{"formula": "Y2Mn2Te5", "sg": "#12", "xc": "r2SCAN+rVV10", "volume [Å³/atom]": 30}
{"formula": "Al2WO5", "sg": "#14", "xc": "DFT-r2SCAN", "density [g/cm³]": 6.98, "energy above competing phases [meV/atom]": 64, "cohesive energy [eV/atom]": 6.47, "states at Fermi level [per eV per atom]": 0.06}
{"formula": "Sr2ZrSe4", "sg": "P21/c", "xc": "DFT-r2SCAN", "formation energy [eV/atom]": -2.0}
{"formula": "MnHfF6", "sg": "#225", "xc": "DFT-r2SCAN", "volume [Å³/atom]": 17}
{"formula": "Ag2IrWO6", "sg": "#2", "xc": "DFT-r2SCAN", "density [g/cm³]": 8.35, "energy above competing phases [meV/atom]": 51, "cohesive energy [eV/atom]": 5.01, "states at Fermi level [per eV per atom]": 0.16}
{"formula": "Na3MnO4", "sg": "#31", "xc": "r2SCAN+U", "volume [Å³/atom]": 15}
{"formula": "LaNbSn2", "sg": "Amm2", "xc": "DFT-r2SCAN", "volume [Å³/atom]": 27}
{"formula": "Tb3Cr3Te4", "sg": "Pm", "xc": "DFT-r2SCAN", "remark": "4f moments left out", "net magnetic moment [μB/atom]": 0.0}
{"formula": "AuCrO2", "sg": "R-3m", "xc": "r2SCAN+U+rVV10", "volume [Å³/atom]": 12}
{"formula": "ZrSb", "sg": "#225", "xc": "r2SCAN+rVV10", "volume [Å³/atom]": 25}
{"formula": "Pb2TiO6", "sg": "#194", "xc": "r2SCAN+rVV10", "calculated band gap [eV]": 0.9}
{"formula": "LiMgMn3Si8B48", "sg": "Pm", "xc": "DFT-r2SCAN", "shear modulus [GPa]": 142, "Young's modulus [GPa]": 334}